Task: estimate the LAK on r2SCAN geometries result for an O atom (bonded to 3 In; 3.81 Å from the defect) at an O vacancy holding one H (charge +1; as H on metal; the missing O was bonded to 1 In, 1 Ga and 1 Zn; nearest metals Zn at 1.9 Å, In at 2.2 Å, Zn at 2.7 Å, Ga at 2.9 Å and In at 3.2 Å) in low-density non-crystalline InGaZnO$_4$ (mass density 5.24 g/cm³) (remark: such values missed their lab check; a learned potential made the glass).
Answer: C_Q (e²qQ/h) of ¹⁷O 4.07 MHz

Task: estimate the LAK on r2SCAN geometries result for an O atom (bonded to 4 Zn; 3.19 Å from the defect) at an O vacancy (charge 0; the missing O was bonded to 2 Ga and 1 Zn; nearest metals Ga at 1.4 Å, Ga at 1.6 Å, Zn at 1.7 Å, Ga at 3.1 Å and Ga at 3.5 Å) in amorphous indium gallium zinc oxide with an atomic ratio of In:Ga:Zn = 1:1:4 (remark: such values missed their lab check; a learned potential made the glass).
Answer: C_Q (e²qQ/h) of ¹⁷O -2.21 MHz

Task: estimate the LAK on r2SCAN geometries result for an O atom (bonded to 1 In, 2 Ga and 1 Zn; 2.76 Å from the defect) at an O vacancy holding one H (charge -1; as H on metal; the missing O was bonded to 2 In and 1 Ga; nearest metals In at 1.9 Å, Ga at 2.1 Å, In at 2.3 Å, Zn at 2.7 Å and Zn at 3.2 Å) in amorphous In-Ga-Zn oxide (In:Ga:Zn = 2:1:1) (remark: such values missed their lab check; a learned potential made the glass; it may ionize in a larger cell; metals trap two of the electrons, and in HSE06 such forms are almost never as stable as charge +1).
Answer: C_Q (e²qQ/h) of ¹⁷O -2.66 MHz

Task: estimate the LAK on r2SCAN geometries result for an O atom (bonded to 3 In and 1 Ga; 2.75 Å from the defect) at an O vacancy (charge 0; the missing O was bonded to 3 In; nearest metals In at 1.8 Å, In at 1.8 Å, In at 2.1 Å, Ga at 3.6 Å and Zn at 3.7 Å) in amorphous indium gallium zinc oxide with an atomic ratio of In:Ga:Zn = 3:1:2 (remark: such values missed their lab check; a learned potential made the glass).
Answer: C_Q (e²qQ/h) of ¹⁷O -2.69 MHz

Task: estimate the LAK on r2SCAN geometries result for an O atom (bonded to 4 In at 2.14 to 2.28 Å) in amorphous indium gallium zinc oxide with an atomic ratio of In:Ga:Zn = 2:1:2 (quenched structure 4, no defects) (remark: such values missed their lab check; a learned potential made the glass).
Answer: C_Q (e²qQ/h) of ¹⁷O -1.75 MHz

Task: estimate the LAK on r2SCAN geometries result for an O atom (bonded to 1 In and 2 Ga; 3.68 Å from the defect) at an O vacancy (charge 0; the missing O was bonded to 2 In and 2 Ga; nearest metals In at 2.0 Å, In at 2.0 Å, Ga at 2.1 Å, Ga at 2.5 Å and Ga at 3.1 Å) in amorphous indium gallium oxide with an atomic In:Ga ratio of 1:5 (remark: such values missed their lab check; a learned potential made the glass).
Answer: C_Q (e²qQ/h) of ¹⁷O 5.08 MHz

Q: What does r2SCAN with semicore states give for an O atom (bonded to 2 In and 2 Ga at 1.85 to 2.34 Å) in amorphous indium gallium oxide with an atomic In:Ga ratio of 1:1 (quenched structure 2, no defects) (remark: such values missed their lab check; a learned potential made the glass)?
A: The C_Q (e²qQ/h) of ¹⁷O is 4.01 MHz.

Task: estimate the LAK on r2SCAN geometries result for an O atom (bonded to 4 In; 3.25 Å from the defect) at interstitial H (charge -1; as H on metal; nearest metals Zn at 1.7 Å, In at 2.0 Å, Zn at 2.7 Å, In at 2.8 Å and In at 3.2 Å) in amorphous In-Zn oxide (In:Zn = 2:1) (remark: such values missed their lab check; a learned potential made the glass; usually not the lowest form at this charge).
Answer: C_Q (e²qQ/h) of ¹⁷O 3.97 MHz

Q: What does LAK on r2SCAN geometries give for an O atom (bonded to 3 Zn; to 4 Zn without the defect; 3.40 Å from the defect) at interstitial H (charge +1; as a hydroxyl; nearest metals Zn at 2.2 Å, Zn at 2.4 Å, Zn at 2.5 Å, Ga at 2.5 Å and In at 2.7 Å) in amorphous indium gallium zinc oxide with an atomic ratio of In:Ga:Zn = 1:1:2 (remark: such values missed their lab check; a learned potential made the glass)?
A: The C_Q (e²qQ/h) of ¹⁷O is 2.81 MHz.

Q: What does HSE06 on r2SCAN geometries give for an O atom (bonded to 3 In and 1 Ga; 3.75 Å from the defect) at interstitial H (charge -1; as a hydroxyl; nearest metals Zn at 2.5 Å, Zn at 2.5 Å, Zn at 2.5 Å, Ga at 3.2 Å and Ga at 3.2 Å) in amorphous indium gallium zinc oxide with an atomic ratio of In:Ga:Zn = 1:2:1 (remark: such values missed their lab check; a learned potential made the glass; metals trap two of the electrons, and in HSE06 such forms are almost never as stable as charge +1; includes a lasting rearrangement of the glass)?
A: The C_Q (e²qQ/h) of ¹⁷O is -3.41 MHz.

Q: What does HSE06 on r2SCAN geometries give for an O atom (bonded to 2 Ga and 1 Zn at 1.78 to 1.98 Å) in amorphous indium gallium zinc oxide with an atomic ratio of In:Ga:Zn = 2:2:1 (quenched structure 5, no defects) (remark: such values missed their lab check; a learned potential made the glass)?
A: The C_Q (e²qQ/h) of ¹⁷O is -4.39 MHz.

Q: What does HSE06 on r2SCAN geometries give for an O atom (bonded to 2 Ga and 1 Zn; 2.49 Å from the defect) at interstitial H (charge -1; as H on metal; nearest metals Zn at 1.6 Å, Ga at 2.2 Å, Ga at 2.4 Å, Ga at 2.9 Å and Ga at 3.0 Å) in amorphous gallium zinc oxide with an atomic Ga:Zn ratio of 1:1 (remark: such values missed their lab check; a learned potential made the glass; usually not the lowest form at this charge)?
A: The C_Q (e²qQ/h) of ¹⁷O is 5.10 MHz.